First-principles data

HISS gives Sn on Si's site next to a vacancy of O in α-quartz SiO2 (space group P3221) (net spin 1 μB at charge -1 and 0 μB at charge -2) (remark: the same atoms are lower as another defect; such values missed their lab check) an emission width at 0 K (hole capture at charge -2) of 0.59 eV.

r2SCAN predicts that a Cu substitutional on Si in 4H-carborundum (at the h site of Si, total magnetic moment 3 μ_B for q = 0 and 2 μ_B for q = -1) (remark: such values missed their lab check) has an emission width at 0 K (electron capture at charge 0) of 0.32 eV and an emission width at 0 K (hole capture at charge -1) of 0.32 eV.

HSE06 gives a vacancy of O in monoclinic HfO2 (space group P21/c) (on the O site with 4 Hf neighbours at a mean 2.20 Å, net spin 1 μB at charge +1 and 0 μB at charge 0, in a metastable form at charge +1) (remark: the host also self-traps holes; such values missed their lab check) an emission width at 0 K (hole capture at charge 0) of 0.49 eV.

r2SCAN gives Ge on Si's site next to interstitial H in diamond cubic Si (space group Fd-3m) (net spin 1 μB at charge 0 and 0 μB at charge -1, in a metastable form at charge 0) (remark: one charge is never the lowest (negative U); such values missed their lab check) an emission width at 0 K (electron capture at charge 0) of 0.11 eV and an emission width at 0 K (hole capture at charge -1) of 0.09 eV.

DD-r2SCAN predicts that a Si substitutional on N in α-gallium mononitride (total magnetic moment 1 μB for q = 0 and 0 μB for q = -1) (remark: such values missed their lab check) has an emission width at 0 K (electron capture at charge 0) of 0.41 eV and an emission width at 0 K (hole capture at charge -1) of 0.38 eV.

r2SCAN gives Os on Si's site in β-Si3N4 (space group P63/m) (net spin 0 μB at charge -2 and 1 μB at charge -3) (remark: one charge is never the lowest (negative U); the spin is unsure; such values missed their lab check) an emission width at 0 K (electron capture at charge -2) of 0.48 eV and an emission width at 0 K (hole capture at charge -3) of 0.54 eV.

DD-r2SCAN predicts that a vacancy of O next to a vacancy of O in InGaZnO4 (space group P2/m) (with its cations ordered, on the O site with 2 Ga + 2 Zn neighbours at a mean 1.99 Å and the O site with 2 Ga + 2 Zn neighbours at a mean 1.99 Å, net spin 1 μB at charge +1 and 0 μB at charge 0, in a metastable form at charge +1) (remark: one charge is never the lowest (negative U); such values missed their lab check) has an emission width at 0 K (hole capture at charge 0) of 0.41 eV.

r2SCAN gives a vacancy of O in Si2N2O (space group Cmc21) (net spin 1 μB at charge -1 and 0 μB at charge -2) (remark: a lower electronic state was found; such values missed their lab check) an emission width at 0 K (hole capture at charge -2) of 0.73 eV.